Simulation summary

PBEsol run on BaAlGaSiSe6 (space group P1) finished: static dielectric constant κ = 14